DFT results

[DFT-r2SCAN] GeSc2Te4 [I-4]: calculated E_g = 0.57 eV
[DFT-HSE06] Sr2Pd2Ga [Immm]: calculated E_g = 0.00 eV
[DFT-HSE06] MgYAl4 [Immm, #71], (100) facet, 4.5 Å film: calculated E_g = 0.00 eV
[DFT-HSE06] ScInSi2O7 [Imma, #74]: calculated E_g = 4.59 eV